Computed values

Calculations on VNbTiHfO₈ (space group Cm, No. 8) with PBE+rVV10L (remark: doubtful: it includes the strain energy of another functional's geometry) yield a ΔH_mix relative to HfTiV₂O₈ (Cm) and HfTiNb₂O₈ (Cm) of -30.89 meV/atom.